DFT results

With hybrid DFT (HSE06), we obtain for CaWN3 [P1] a calculated band gap of 1.84 eV.
Calculations on Ac2BeO4 [P21/c] with DFT (r2SCAN) yield a calculated least direct gap of 4.59 eV.
With r2SCAN+rVV10, we obtain for H6Si5O2F4 [P1] a volume of 15.2 Å³ per atom.
Calculations on Ni3CdBiS2 [R-3m] with DFT-PBEsol yield a volume of 16.2 Å³ per atom.
Calculations on Sc2Cd6SnC [R3m] with r2SCAN, for the best-conducting or the mean polarisation yield an energy of the lowest plasmon for the best-conducting or the mean polarisation of 9.90 eV.
With DFT (r2SCAN), we obtain for Ca2AlSi3H2 [P-4m2] a density of 2.41 g/cm³, a cohesive energy of 3.65 eV/atom and a states at Fermi level of 0.08 per eV per atom.
With derived from perturbation theory for the dielectric response (r2SCAN), we obtain for CuAuH2Se2 [P2/c] a birefringence within the layers of 0.494.
Calculations on TiO2 [Pnnm] with DFT (r2SCAN) yield an energy of formation of -3.23 eV per atom. Measurements on TiO2 (phase not stated) find a formation enthalpy of -218 kcal/mol, or -3.151 eV/atom (298 K).
Calculations on Ca2Mg2In [I4/mmm] with DFT (r2SCAN) yield a volume of 28.2 Å³ per atom.
Calculations on BaTc2As2 [Amm2] with r2SCAN+rVV10 yield a density of 6.50 g/cm³, a cohesive energy of 5.00 eV/atom and a states at Fermi level of 0.655 per eV per atom.
With DFT (r2SCAN), we obtain for Mg6CdIn [P-6m2] a resistivity at 300 K of 9.1 μΩ cm.
Calculations on Cs2I5Br [P21/m] with r2SCAN+rVV10 yield a net moment of 0.00 μB per atom.